With HSE06 ΔSCF on r2SCAN+rVV10 geometries, we obtain for a surface Ti atom (bonded to 5 O, and to N of the adsorbate; 0.8 Å below the adsorbate-free surface's top heavy atom) beside intact adsorbed N2O on bare TiO$_{2}$ anatase (101) surface (coverage 0.86 per nm²) (remark: its calibration, in a metal, may not carry over; less sure for a transition metal in a compound) an E$_{B}$(Ti 2p3/2) (adsorbate-free surface E$_{vac}$ = 0, calibrated to one experimental line) of 463.63 eV.